| compound | symmetry | case | theory | remark | result |
|---|---|---|---|---|---|
| monoclinic BiHgMg2Na7O12Te | P2 | temperature: 300 | hybrid DFT (HSE06) | - | lattice thermal conductivity in its best direction at 300 K by the Boltzmann equation in HSE06 2.43 W/(m K); mean lattice thermal conductivity with one isotope of each element at 300 K by the Boltzmann equation in HSE06 2.09 W/(m K); share of the heat-carrying phonons' scattering that is by four-phonon collisions at 300 K by the Boltzmann equation in HSE06 8.7 %; free path beyond which half of the heat is carried at 300 K by the Boltzmann equation in HSE06 21.5 nm; lattice thermal conductivity along a at 300 K by the Boltzmann equation in HSE06 2.42 W/(m K); lattice thermal conductivity along b at 300 K by the Boltzmann equation in HSE06 2.08 W/(m K) |
| orthorhombic BeHgTe2(320) surface | Pna2_1 | - | r2SCAN+rVV10 | - | surface energy 0.34 J/m² |
| cubic RuSeZr | F-43m | - | r2SCAN+rVV10 | - | density 8.09 g/cm³; energy above competing phases 295 meV/atom; cohesive energy 5.89 eV/atom |
| orthorhombic Al2Be2O5 | C222_1 | - | DFT (r2SCAN) | - | bulk modulus 215 GPa |
| hexagonal B4NbY(0001) surface | P6/mmm | - | DFT (r2SCAN) | - | work function 3.41 eV |
| trigonal NiTe2Ti | P-3m1 | - | r2SCAN, Reuss's bound at 300 K | - | Reuss bulk modulus at 300 K by r2SCAN 54.1 GPa |
| Co3Ni3CuSi14 | R3 | spin-orbit: if heavy | DFT (r2SCAN) | - | phonon-limited resistivity at 300 K along the best direction in r2SCAN, with any correction for spin-orbit coupling 6.98 μΩ cm; ratio of the highest to the lowest resistivity by direction in r2SCAN, with any correction for spin-orbit coupling 1.05; phonon-limited resistivity at 77 K by Ziman's formula in r2SCAN, with any correction for spin-orbit coupling 0.66 μΩ cm; rise of the phonon-limited resistivity with temperature at 300 K in r2SCAN, with any correction for spin-orbit coupling 0.419 % per K; Drude lifetime of the electrons at 300 K in r2SCAN, with any correction for spin-orbit coupling 28.8 fs; plasma energy in r2SCAN, with any correction for spin-orbit coupling 4.89 eV |
| tetragonal B8DyNi2Pa | I4/mmm | - | DFT (r2SCAN) | - | energy of formation -0.64 eV per atom |
| orthorhombic GaLaO3 | Pnma | wavelength: 193, thickness: 2000, diameter: 80, bias: 5, gap: HSE06, bands: semilocal, shift: 0.55 | a photodiode's simulation (drift-diffusion from r2SCAN and HSE06, with an input set by hand) | with an input set by hand | photodiode bandwidth 3.91 GHz; quantum efficiency at 193 nm 100 %; bandwidth-efficiency product 3.91 GHz; saturation current density 1070.1 A/cm² |
| orthorhombic Al3B4W4 | Immm | - | r2SCAN+rVV10, quasi-harmonic to first order | - | mean linear thermal expansion at 300 K by r2SCAN 6.0 10⁻⁶/K; mean linear thermal expansion from 300 to 1000 K by r2SCAN 7.1 10⁻⁶/K; mean Grüneisen parameter at 300 K by r2SCAN 1.62; thermal pressure coefficient at 300 K by r2SCAN 4.56 MPa/K |
| tetragonal ordered Mg0.5Cd0.5I2(112) surface | I-4 | - | r2SCAN+rVV10 | - | surface energy 0.24 J/m² |
| trigonal CoGeMnNaO6 | P312 | - | hybrid DFT (HSE06) | - | calculated band gap 4.02 eV |
| cubic Hf3P4 | I-43d | - | DFT (r2SCAN) | - | net moment 0.00 μB per atom |
| orthorhombic Na3O4P | Pmn2_1 | - | DFT (r2SCAN) | - | hydrostatic piezoelectric coefficient 0.4 pC/N; least principal strain coefficient in a field along the polar axis -8.1 pC/N; largest piezoelectric shear coefficient 18.4 pC/N; largest coupling of a shear thickness vibration 16.8 % |
| monoclinic Ba3CdCo2O6 | C2 | temperature: 300 | Boltzmann equation in r2SCAN+U | without scattering by spins | mean lattice thermal conductivity in r2SCAN+U at 300 K 1.75 W/(m K); lattice thermal conductivity in its worst direction at 300 K by the Boltzmann equation in r2SCAN+U 1.47 W/(m K); ratio of the best direction's lattice thermal conductivity to the worst's at 300 K by the Boltzmann equation in r2SCAN+U 1.36 |
| Hf4O | P-3m1 | - | DFT-PBEsol | - | energy of formation -1.01 eV per atom |